DFT results

crystal	symmetry	method	remark	heat of formation [eV per atom]	measured
Li2MgCdN2	R3m	DFT-LDA	-	-0.7	-
TiMoCo2	Cmmm	r2SCAN meta-GGA	-	0.0	-
TaV₃Pt₄Al₄	P4̄3m	GGA-PBEsol	-	-0.5	-
Fe6SnSi	P4/mmm	AM05	-	-0.2	-
W3Mo3Al2C4	P3m1	r2SCAN meta-GGA	-	0.0	-
Y4AgZn	P4/mmm	SCAN+rVV10	-	-0.3	-
ordered HgS₀.₄Te₀.₆	Imm2	PET-OMat-S+D3(BJ) (machine-learned potential)	-	-0.1	-
SrPbSSe	R3m	GGA-PBEsol	-	-1.3	-
Ba₃GeO₅	P4̄3m	MACE-MPA-0 (machine-learned potential)	-	-2.6	-
LaYCu2Ga6	Amm2	BLYP	doubtful: it includes the strain energy of another functional's geometry	-0.4	-
Rb₂SnCl₂I₄	C2/m	r2SCAN meta-GGA	-	-1.4	-
PtAl₄Si	R3̄m	GGA-PBEsol	-	-0.5	-
Li₂CoSnO₄	P2/m	SOGGA	doubtful: it includes the strain energy of another functional's geometry	-1.6	-
HfTiNbN3	I4mm	OFR2	-	-1.7	-
Au₈SF₆	R3̄	HSE06 hybrid DFT	-	-0.4	-
Cu₂Ag₂Zn	I4/mmm	optB86b-vdW	-	0.0	-
HfTiInN	P-3m1	MACE-MPA-0 (machine-learned potential)	-	-1.1	-
TiV₃NiZn	I4/mmm	r2SCAN+rVV10	-	-0.1	-
LaBiO₄	C2/c	TM	-	-2.1	-
Cs₃KAu₂AsP	Pm	HSE06 hybrid DFT	-	-0.5	-
sodium tetrahydroaluminate	Cmcm	RPA@r2SCAN	-	-0.2	NaAlH4 (I41/a): formation enthalpy -115.5 kJ/mol (298 K)
ordered Zr₀.₅Hf₀.₅V₂	F4̄3m	RPA@r2SCAN	-	0.0	-
Fr₂Na₃Br₅	C2/m	r2SCAN+D3(BJ)-ATM	doubtful: it includes the strain energy of another functional's geometry	-2.0	-
NiAlGa	Amm2	HSE06 hybrid DFT	-	-0.4	-
LiBa₂AgP₂	P6̄m2	r2SCAN meta-GGA	-	-1.0	-
MgPd₂In	Fm3̄m	GGA-PBEsol	-	-0.7	-
Cs₂PdS₂	Immm	GGA-PBEsol	-	-0.9	-
CuAuZnGeSe₄	I4̄	r2SCAN meta-GGA	-	-0.3	-
NbPtGe	P2₁/m	BEEF-vdW	-	-0.4	-
BaSrZn₂In₂	P3̄m1	HSE06 hybrid DFT	-	-0.4	-
CdTa₃B₈	P6/mmm	r2SCAN+SOC	-	-0.4	-
BaSrH₃Cl	C2/m	PET-OMat-S (machine-learned potential)	-	-1.1	-